DFT results

Within DFT-r2SCAN, zinc blende silver bromide is found to have a highest longitudinal piezoelectric stress constant of 0.37 C/m2, a highest longitudinal piezoelectric g constant of 551.2 mV m/N, a hydrostatic piezoelectric strain constant of 0.0 pC/N, a maximum electromechanical coupling coefficient k_t² of 6.0 %, a k²_max (thickness-shear mode) of 30.3 % and a largest thin-film transverse piezoelectric coefficient e31,f of 0.47 C/m2.